| Crystal | Space group | Case | Theory | Result |
|---|---|---|---|---|
| LaNi<sub>2</sub>Ge<sub>2</sub> | #139 | -1% uniaxial strain along [001] | DFT-PBEsol | mean strain normal to the load axis 0.326 % |
| CdHgS<sub>2</sub> | #156 | +2.4% biaxial strain in the (10-10) plane | DFT-PBEsol | lowest ω<sub>opt</sub>(Γ) (< 0 if imaginary) 33.14 cm-1 |
| RbZnFeF6 | Imma | - | DFT-r2SCAN | calculated band gap on the k-point mesh, which may exceed the true gap (0 if below 0.1 eV) 2.15 eV |
| InAlPAs | #160 | +1% biaxial strain in the (0001) plane | PBEsol+D3(BJ) | total energy per atom referenced to zero strain 2.100 meV per atom; mean in-plane stress σ<sub>∥</sub> (positive = tensile) 1.450 GPa |